Simulation summary

According to PBE+D3(BJ), a two-dimensional (2D) nanosheet of monoclinic Ge5SiP6 in Cm, no. 8 (2 monolayers) has an E_vac − E_VBM of 4.98 eV.